DFT results

compound & space group & case & method & remark & result \\
\hline
MgZnSe2 & P-4m2, tetragonal & Se interstitial, optimal growth conditions for forming the defect & r2SCAN+rVV10 with HSE06 band edges & further charges may be stable & defect formation energy at the valence band maximum (q = +4) 2.13 eV; defect formation energy at the valence band maximum (q = +3) 1.54 eV; defect formation energy at the valence band maximum (q = +2) 1.25 eV; defect formation energy at the valence band maximum (q = +1) 1.28 eV; defect formation energy at the valence band maximum (q = 0) 1.58 eV; defect formation energy at the valence band maximum (q = -1) 4.44 eV \\
thorium nitride iodide (ThNI) & P4/nmm, tetragonal & N vacancy, optimal growth conditions for forming the defect & r2SCAN+rVV10 with HSE06 band edges & further charges may be stable & defect formation energy at the valence band maximum (q = +3) -5.67 eV; defect formation energy at the valence band maximum (q = +2) -4.60 eV; defect formation energy at the valence band maximum (q = +1) -2.59 eV \\